DFT results

Q: What does HSEsol give for trigonal Zr2TiS2Se4 in #156 ((0001)-plane biaxial strain: -1%)?
A: The computed band gap is 0.34 eV.

Q: What does SCAN give for orthorhombic Au2ZnGeS4 in #31?
A: The computed band gap is 1.19 eV.

Task: estimate the HISS result for tetragonal RuPt6Ni in #123.
Answer: computed band gap 0.00 eV

Q: What does HSE06 hybrid DFT give for SrFeCr2O8 in P-3m1 (-1% uniaxial strain along [11-20])?
A: The computed band gap is 0.00 eV.

Q: What does r2SCAN+rVV10 give for ZrSn3S7Te in P3m1?
A: The computed band gap is 0.00 eV.

Task: estimate the HISS result for monoclinic C3H6S in #14 (at a pressure of 3 GPa).
Answer: computed band gap 3.23 eV

Q: What does vdW-DF-C09 give for chloranil (C6Cl4O2) (at a pressure of 4.5 GPa)?
A: The computed band gap is 0.55 eV.

Q: What does TASK give for monoclinic chlorine in #14?
A: The computed band gap is 2.62 eV.

Q: What does GW (G0W0 from PBE) give for C14H8Se2 in P21/c (at 1.5 GPa)?
A: The computed band gap is 3.88 eV.

Task: estimate the HSE06 hybrid DFT result for triclinic Co4Pt6Ni2CuAu3 in #1.
Answer: computed band gap 0.00 eV

Task: estimate the DFT-LDA result for monoclinic Ca2MnSbO6 in #12 ([001], [010] shear strain component = +2.4%) (remark: not the ground state).
Answer: computed band gap 0.46 eV

Q: What does GFN1-xTB (tight binding) give for trigonal ordered Mo0.25W0.75S1.75Te0.25 in #156 (remark: doubtful: it relaxed to a cell whose proportions differ from the given one's by over 8%)?
A: The computed band gap is 0.90 eV.